Computed values

rev-vdW-DF2 gives SiC(CH3)(CHC(CH3)(O))(O) adsorbed at the (100) facet of Rh a Bader charge on the adsorbate (net) of -0.25 e, an adsorption-induced work function shift Δφ for a surface area of 1.16 nm² per adsorbate of -0.77 eV and an ω_max of the adsorbate (harmonic) of 3039 cm⁻¹.
rev-vdW-DF2 predicts that H2O2 on EtCp-precovered Mo(110) (2.3 EtCp/nm²) (surface cell area 1.75 nm²) (remark: an adsorbed state may be short-lived) has a Bader charge on the adsorbate (net) of -0.13 e, a work function change upon adsorption, ΔΦ of 0.15 eV and an ω_max of the adsorbate (harmonic) of 3575 cm⁻¹.
rev-vdW-DF2 predicts that Cp adsorbed on Si-terminated PtSi(011) (axes b < a < c) precovered with 15.8 Si per nm² (surface cell area 1.58 nm²) (remark: the search may have missed a lower arrangement of the layer) has a Bader charge on the adsorbate (net) of -1.76 e, a work function change upon adsorption, ΔΦ of -0.38 eV and an ω_max of the adsorbate (harmonic) of 3105 cm⁻¹.
rev-vdW-DF2 predicts that HCHO/Ru(0001) precovered with cod at a density of 1.3 nm⁻² (1.59 nm² cell, cod: 1,5-cyclooctadiene) has a Bader charge on the adsorbate (net) of -0.68 e, a work function change upon adsorption, ΔΦ of -0.02 eV and an ω_max of the adsorbate (harmonic) of 2932 cm⁻¹.
rev-vdW-DF2 predicts that atomic F adsorbed on Si-terminated MnP-type RhSi(011) (axes b < a < c) precovered with 10.1 F per nm² (surface cell area 1.58 nm²) (remark: the surface itself rearranges; the layer has a lower arrangement that the search missed; may include a further rebuilding of the surface) has a Bader charge on the adsorbate (net) of -0.85 e, a work function change upon adsorption, ΔΦ of 0.10 eV and an ω_max of the adsorbate (harmonic) of 566 cm⁻¹.
rev-vdW-DF2 predicts that adsorbed SiH3SiH2 on Si-terminated Mo3Si(110) carrying 7.4 pre-adsorbed Br per nm² (surface cell area 1.35 nm²) (remark: the layer rearranges into a higher form than its reference, and a lower one may exist; an adsorbed state may be short-lived) has a Bader charge on the adsorbate (net) of 0.11 e, a work function change upon adsorption, ΔΦ of -0.11 eV and an ω_max of the adsorbate (harmonic) of 2183 cm⁻¹.
r2SCAN+rVV10 gives CoCp(CO)2 adsorbed on bare wurtzite ZnO(10-10) (coverage 0.75 per nm², intact) a Bader charge on the adsorbate (net, positive for electron loss) of 0.13 e and an adsorption-induced vacuum level shift of -0.53 eV.
r2SCAN+rVV10 predicts that SiH(NMe2)3 adsorbed on a free monolayer of WS2 (coverage 0.72 per nm², intact) has a Bader charge on the adsorbate (net, positive for electron loss) of 0.01 e and an adsorption-induced vacuum level shift of -0.30 eV.
rev-vdW-DF2 gives adsorbed CH3C(C)(CH2)NH2 on Pt(111) a Bader charge on the adsorbate (net) of 0.03 e, an adsorption-induced work function shift Δφ for a surface area of 1.29 nm² per adsorbate of -1.22 eV and an ω_max of the adsorbate (harmonic) of 3396 cm⁻¹.
rev-vdW-DF2 predicts that AlH(CH3)2Cl adsorbed on Al/Cu-terminated θ-CuAl2(101) (remark: a bond is so stretched that an adsorbate may be little more than its pieces) has a Bader charge on the adsorbate (net) of -0.76 e, an adsorption-induced work function shift Δφ for a surface area of 1.41 nm² per adsorbate of -0.02 eV and an ω_max of the adsorbate (harmonic) of 2998 cm⁻¹.
r2SCAN+rVV10 gives pyridine adsorbed on 4H-SiC(000-1), with one H on each top C atom (intact molecule, surface coverage 1.02 nm^-2) a Bader charge on the adsorbate (net, positive for electron loss) of 0.00 e and an adsorption-induced vacuum level shift of -0.07 eV.
rev-vdW-DF2 predicts that CH2CHCHCH adsorbed on Ir(100) has a Bader charge on the adsorbate (net) of -0.28 e, an adsorption-induced work function shift Δφ for a surface area of 1.19 nm² per adsorbate of -0.69 eV and an ω_max of the adsorbate (harmonic) of 3029 cm⁻¹.